DFT results

Ba2CmReO6 (Fm-3m, No. 225) / r²SCAN / computed band gap: 0.00 eV
AgB2HfO6 (C2/c, No. 15) / r²SCAN / Neel temperature: 27 K / mean field temperature: 90 K / Curie Weiss temperature: -85 K / magnon bandwidth: 48 meV / fastest magnon speed: 21 km/s / slowest magnon speed: 5.6 km/s
Br8CeKPb2 (P2/m, No. 10) / r²SCAN+U shifted to the HSE06 gap / onset of direct absorption at 1 per μm: 4.88 eV / computed onset above band gap: 0.96 eV / onset of direct absorption at 10 per μm: 5.72 eV / direct absorption at 589 nm: 0.00 per μm / efficiency of an ideal solar cell 0.5 μm thick by direct absorption: 0.0 %
ordered Cs0.8Rb0.2Br (Immm, No. 71) / r²SCAN+rVV10 / energy above hull: 38 meV/atom / cohesive energy: 3.14 eV/atom / density: 3.69 g/cm³